With TASK, we obtain for V_O with added H near the a-HfO₂/a-In₂O₃ interface (0.6 Å into the amorphous In2O3 from interface 1) (remark: one site in one model; the glass itself may hold the carrier; the passivant doesn't stay bonded at the defect; includes a wider rearrangement of the stack; the same calculation in HSE06 missed its lab check) a +3/+1 trap level above the valence band edge of amorphous In₂O₃ of 1.71 eV.